Simulation summary

* Ba2Mn2Sb3Bi (space group Immm), +1.5% biaxial strain in the (001) plane: PET-OMat-S (machine-learned potential) volume per atom 32.0 Å³/atom